First-principles data

hydroxyl-covered monoclinic HfO2(-111) with OH densities of 2.3 nm⁻² (terminal) and 2.3 nm⁻² (bridging), F atom (bonded to C, and to Hf of the surface) of intact adsorbed CH3F, coverage 0.76 per nm² / HSE06 ΔSCF on r2SCAN+rVV10 geometries (remark: not checked against measurements) / F 1s core-electron binding energy shift (ΔCEBE) relative to F bound to C in an isolated CH3F molecule: -0.33 eV